Computed values

compound, symmetry, theory, remark, result
Ga2In2SeS3, Pm, DFT (r2SCAN), -, m_h* (harmonic average over directions) 0.735 m_0; maximum zone-centre phonon frequency ω_max of the modelled cell 406.7 cm⁻¹; ΔE_mix vs. P21/m InGaS2 and P21/m InGaSe2 7.176 meV/atom
GaIrTiMg, F-43m, TM, -, m_h* (harmonic average over directions) 0.713 m_0
Ta2ZnO6, C2, HLE16, -, m_h* (harmonic average over directions) 2.735 m_0
MgRbAsBr6, P312, BEEF-vdW, doubtful, m_h* (harmonic average over directions) 6.541 m_0
PbSnHfBa3O9, P3m1, DFT (r2SCAN), doubtful, m_h* (harmonic average over directions) 1.188 m_0
SnAgCl3, P1, WC, -, m_h* (harmonic average over directions) 1.374 m_0
Al2SrS4, I422, DFT (r2SCAN), doubtful: two programs disagree under PBEsol, m_h* (harmonic average over directions) 1.381 m_0
MgCdHg2Te4, P-42m, revTPSS, -, m_h* (harmonic average over directions) 0.128 m_0
CdCu2SiS3Se, Cm, DFT-PBEsol, -, m_h* (harmonic average over directions) 0.412 m_0; VRH shear modulus G 29.36 GPa; Hill-averaged Young's modulus 78.62 GPa; Poisson's ratio (Hill) 0.339; longitudinal sound velocity v_l (polycrystalline) 5.043 km/s
K4SeTe, R-3m, DFT-PBEsol, doubtful: two programs disagree under PBEsol, m_h* (harmonic average over directions) 4.353 m_0
SnRbAs, R3m, rMS-RPBEl, -, m_h* (harmonic average over directions) 0.362 m_0
YLaLi2Se4, P2/m, r2SCAN+D3(BJ), -, m_h* (harmonic average over directions) 0.795 m_0
KRbSrZn2Se4, Cm, DFT (r2SCAN), -, m_h* (harmonic average over directions) 0.816 m_0
InAlHgSe4, I-4, DFT (LDA), -, m_h* (harmonic average over directions) 0.200 m_0; ΔE_mix vs. I-4 HgIn2Se4 and I-4 HgAl2Se4 3.027 meV/atom
SnGe2SiTe8, P-4, DFT (r2SCAN), doubtful: it relaxed to a cell whose proportions differ from the given one's by over 8%, m_h* (harmonic average over directions) 0.421 m_0; VRH shear modulus G 8.72 GPa; Hill-averaged Young's modulus 21.72 GPa; elastic stiffness constant C11 26.94 GPa; elastic stiffness constant C12 -0.25 GPa
LiYPdSi, F-43m, DFT (LDA), -, m_h* (harmonic average over directions) 0.288 m_0